Experiment gives PdFe (CuAu type, P4/mmm) an ordered moment of 2.9 μB (for Fe, ordered state). When PdFe (space group R-3m) is calculated with WC, the DOS near E<sub>F</sub> (about ±0.2 eV) is 0.847 states/eV per atom, the Fermi-surface average of v<sub>F</sub> is 3.911 10⁵ m/s, the electron spin polarization in an energy window around E<sub>F</sub> is -68.22 % and the largest local magnetic moment (spin contribution) is 2.929 μB.